In4 La3 Mg2 (space group C2/m, no. 12)
functional: r2SCAN
mean interband ε2 from 800 to 2500 nm: 29

Ga1 Ni5 Sc12 (space group Immm, no. 71)
functional: r2SCAN
volume: 19.2 Å³ per atom

Al1 Re2 (space group I4/mmm, no. 139)
functional: r2SCAN
colour CIELAB (L*): 74
colour CIELAB (a*): 2
colour CIELAB (b*): -3
colour CIELAB (C*): 4

Ag5 La4 Y1 (space group P4/mmm, no. 123)
functional: r2SCAN
absorption of a small sphere in water (400 to 700 nm): 28 μm²/μm³
absorption of a small sphere in water (700 to 1350 nm): 7.6 μm²/μm³

Co2 Gd5 O12 (space group P1, no. 1), recoil-free γ-ray resonance absorption by gadolinium-155
functional: r2SCAN
mean isomer shift against a source in SmPd3: 0.49 mm/s

B4 Nd2 Ni5 (space group C2/m, no. 12)
functional: r2SCAN
unscreened plasma energy of free electrons: 3.04 eV
least unscreened plasma energy over polarisations: 2.28 eV
lowest plasmon: 16.09 eV
plasmonic quality −ε1/ε2 at 633 nm: 0.10
sunlight absorbed by an opaque piece: 45 %
daylight through a 10 nm film: 30 %

F3 P1 S4 Sn3 (space group R3, no. 146)
functional: r2SCAN
nearest neighbours (P–S): 2.04 Å
nearest neighbours (Sn–F): 2.09 Å

Ga1 Ge3 Pd4 Y2 (space group P-4m2, no. 115)
functional: r2SCAN
mean Bader basin volume (Y): 16.0 Å³
mean Bader basin volume (Pd): 20.4 Å³
mean Bader basin volume (Ga): 15.2 Å³
mean Bader basin volume (Ge): 17.7 Å³

ammineite (Cu(NH₃)₂Cl₂)
functional: r2SCAN+rVV10 shifted to the HSE06 gap
refractive index at long wavelengths: 1.75
electronic permittivity: 3.08
refractive index at 589 nm: 1.80
birefringence at long wavelengths: 0.135
birefringence at 589 nm: 0.162
Abbe number: 21

CsLi2I3 (space group Cmcm)
functional: r2SCAN+rVV10
formation energy: -1.51 eV per atom

Cu2 Mn1 Pd1 (space group P4/mmm, no. 123)
functional: r2SCAN
states at the Fermi level: 0.22 per eV per atom

N3 P1 V1 (space group Amm2, no. 38)
functional: r2SCAN
field gradient Vzz (V): 9.48 ×10²¹ V/m²
field gradient's asymmetry (V): 0.30
quadrupole coupling size (V): 11.9 MHz
highest NQR line (V): 2.53 MHz
field gradient Vzz (P): -3.92 ×10²¹ V/m²
field gradient's asymmetry (P): 0.41

2H-copper gallium oxide (space group P6₃/mmc, no. 194)
functional: r2SCAN with spin–orbit coupling
valence spin splitting: 0.00 meV
valence spin splitting coefficient α: 0.00 eV Å
conduction spin splitting: 0.00 meV
conduction spin splitting coefficient α: 0.00 eV Å

Mo1 Pd1 Rb2 S4 (space group Fddd, no. 70)
functional: r2SCAN+rVV10 shifted to the HSE06 gap
refractive index at 589 nm (along a): 3.56
refractive index at 589 nm (along b): 2.40
refractive index at 589 nm (along c): 2.80

C21H14N2O (space group P21)
functional: r2SCAN+rVV10 shifted to the HSE06 gap
onset of direct absorption at 1 per μm: 3.23 eV
calculated onset above band gap: 0.02 eV
onset of direct absorption at 10 per μm: 3.34 eV
direct absorption at 589 nm: 0.00 per μm
efficiency of an ideal solar cell 0.5 μm thick by direct absorption: 2.4 %

Mg5 Sn6 (space group Immm, no. 71)
functional: r2SCAN
states at the Fermi level: 0.38 per eV per atom